Simulation summary

formula & symmetry & method & result \\
\hline
tetragonal CsAuBr3 perovskite & I4/mmm, no. 139 & r2SCAN+D4 & atomic volume 34.2 Å³/atom \\
Ti2InC MAX phase & - & BLYP & E_f -0.62 eV per atom \\